{"formula": "Mn5Fe2Ni7 intermetallic", "sg": "P4/mmm", "xc": "PET-OMat-S (machine-learned potential)", "volume per atom [A^3/atom]": 12}